DFT results

Q: What does r2SCAN give for tetragonal Sr₃ScSn₁₂ (space group P4/mmm, tetragonal)?
A: The shortest Sc–Sn bond length is 3.23 Å, the first-neighbor distance r(Sn–Sn) is 3.23 Å and the shortest Sr–Sn bond length is 3.40 Å.

Task: estimate the r2SCAN result for hexagonal Rb₃IF₈ (space group P6₃mc, hexagonal).
Answer: shortest I–F bond length 2.01 Å and shortest Rb–F bond length 2.79 Å